DFT results

## rock-salt BaO (space group Fm-3m, cubic), NM calculation
r2SCAN+rVV10 results
ΔE_f: -2.83 eV per atom
measured: BaO (NaCl type, Fm-3m): formation enthalpy -553.5 kJ/mol (298 K)

## Pr2TcO5 (space group I4/m, tetragonal)
r²SCAN results
ΔE_f: -2.92 eV per atom

## Sc3TiRh4BiTe3 (space group P-43m, cubic)
r2SCAN+rVV10 results
ΔE_f: -1.06 eV per atom

## Li8Mg (space group I4/mmm, tetragonal)
r²SCAN results
ΔE_f: -0.01 eV per atom

## Ca2RuH6 (space group Fm-3m)
r2SCAN+rVV10 results
ΔE_f: -0.72 eV per atom

## Ti6AlGe (space group P-6m2, hexagonal)
r²SCAN results
ΔE_f: -0.36 eV per atom

## Pt6ZnAl (space group P4/mmm, tetragonal)
r²SCAN results
ΔE_f: -0.54 eV per atom

## LaCeSn6 (space group Fm-3m, cubic)
r²SCAN results
ΔE_f: -0.54 eV per atom

## Cs4Bi2O5 (space group P2_1/m, monoclinic)
r2SCAN+rVV10 results
ΔE_f: -1.49 eV per atom

## Ti4Co7Si4 (space group Fd-3m, cubic)
r²SCAN results
ΔE_f: -0.65 eV per atom

## Rh5Cu (space group P4/mmm, tetragonal)
r²SCAN results
ΔE_f: 0.04 eV per atom

## Al7GeV7BO28 (space group P1, triclinic)
HSE results
ΔE_f: -2.68 eV per atom